gaseous AlH2(NHMe) (name: dihydrido(methylamido)aluminium) was studied in ωB97M-V without VV10//ωB97X-D3(BJ) (remark: not checked against measurements), where its mean static electronic polarizability equals 7.74 Å³. gaseous MoSCl4 (name: tetrachlorosulfidomolybdenum) was studied in ωB97M-V without VV10//ωB97X-D3(BJ) (remark: not checked against measurements), where its mean static electronic polarizability equals 18.8 Å³. gaseous GeCl2(PMe3) (name: dichloro(trimethylphosphine)germanium) was studied in ωB97M-V without VV10//ωB97X-D3(BJ) (remark: not checked against measurements), where its mean static electronic polarizability equals 19.1 Å³. gaseous AlCl2(NSi2H6) (name: dichloro(disilylamido)aluminium) was studied in ωB97M-V without VV10//ωB97X-D3(BJ) (remark: not checked against measurements), where its mean static electronic polarizability equals 16.0 Å³. Within ωB97M-V without VV10//ωB97X-D3(BJ), gaseous Cu(allyl) (name: (allyl)copper) (remark: not checked against measurements) is found to have a mean static electronic polarizability of 11.3 Å³. Within ωB97M-V without VV10//ωB97X-D3(BJ), gaseous AlHFCl (name: chlorofluorohydridoaluminium) (remark: not checked against measurements) is found to have a mean static electronic polarizability of 5.71 Å³. Within ωB97M-V without VV10//ωB97X-D3(BJ), gaseous BHI (name: hydridoiodoboron) (remark: not checked against measurements) is found to have a mean static electronic polarizability of 7.80 Å³. Within ωB97M-V without VV10//ωB97X-D3(BJ), gaseous GeMe3(SiH3) (name: trimethyl(silyl)germane) (remark: not checked against measurements) is found to have a mean static electronic polarizability of 15.2 Å³. gaseous Co(OMe)2 (name: dimethoxocobalt) was studied in ωB97M-V without VV10//ωB97X-D3(BJ) (remark: not checked against measurements), where its mean static electronic polarizability equals 9.93 Å³. Within ωB97M-V without VV10//ωB97X-D3(BJ), gaseous SiCl2I2 (name: dichlorodiiodosilane) (remark: not checked against measurements) is found to have a mean static electronic polarizability of 17.8 Å³. gaseous MoFCl4 (name: tetrachlorofluoromolybdenum) was studied in ωB97M-V without VV10//ωB97X-D3(BJ) (remark: not checked against measurements), where its mean static electronic polarizability equals 16.1 Å³. Within ωB97M-V without VV10//ωB97X-D3(BJ), gaseous SnCl3(NHtBu) (name: (tert-butylamido)trichlorotin) (remark: not checked against measurements) is found to have a mean static electronic polarizability of 20.3 Å³. gaseous BH2(vinyl) (name: vinylborane) was studied in ωB97M-V without VV10//ωB97X-D3(BJ) (remark: not checked against measurements), where its mean static electronic polarizability equals 6.29 Å³. gaseous Nb(NH2)4 (name: tetraamidoniobium) was studied in ωB97M-V without VV10//ωB97X-D3(BJ) (remark: not checked against measurements), where its mean static electronic polarizability equals 12.6 Å³. gaseous CoCl(NH2) (name: amidochlorocobalt) was studied in ωB97M-V without VV10//ωB97X-D3(BJ) (remark: not checked against measurements), where its mean static electronic polarizability equals 8.13 Å³. gaseous PdH(acac) (name: (acetylacetonato)hydridopalladium) was studied in ωB97M-V without VV10//ωB97X-D3(BJ) (remark: not checked against measurements), where its mean static electronic polarizability equals 15.9 Å³.